DFT results

[r²SCAN-D4/SMD//B3LYP-D4] reaction in water of the HF2⁻ anion with the silicon nitride model compound Si(NH2)2F-NHSiH3 to break the Si–N bond, no further explicit waters, etchant at 1 mol/L, associative path (remark: this method missed its lab check; with so few waters the separated reactants lie too high, so the etchant seems too reactive): Gibbs free energy of the reactant complex relative to the separated reactants at 25 °C = 8.9 kJ/mol, ΔG‡(TS1) vs. separated reactants (Si–F formation, 25 °C) = 28.2 kJ/mol, Gibbs energy change from the separated reactants to the first intermediate (adduct) at 25 °C = 0.9 kJ/mol, G_rel of the 2nd TS (H transfer, 25 °C, reference: reactants at infinite separation) = 35.9 kJ/mol, ΔG(IM2) relative to isolated reactants (adduct, T = 25 °C) = 11.0 kJ/mol, Gibbs free energy change from the isolated reactants to transition state 3 (silicon–nitrogen bond scission) at 25 °C = 26.2 kJ/mol
[HSE06-D3(BJ)//r²SCAN+rVV10] clean Si(100)-p(2×2) with buckled dimers, reaction PH3 → PH2* + H*, 1.18 nm² cell (remark: not checked against measurements): energy change of reaction from isolated reactants to adsorbed products = -2.25 eV
[optB88-vdW//rev-vdW-DF2] reaction Ni(CH3N(CH3)CHCH(CH3)O)(dmap)* → Ni(dmap)* + CH3N(CH3)CHCH(CH3)O* on Ni/Si-terminated NiSi(111), dmap: 1-dimethylamino-2-propoxide (remark: this method puts whole depositions too far uphill): surface reaction energy ΔE, each adsorbate in its own cell = -1.71 eV
[optB88-vdW//rev-vdW-DF2] cyclo[C(CH(CH3)2)CHCC(CH3)(O)CHCH] adsorbate on the (10-15) surface of ruthenium (remark: the same calculation in rev-vdW-DF2 missed its lab check): E_form (ref. CH4(g), H2O(g), H2(g)) = 6.91 eV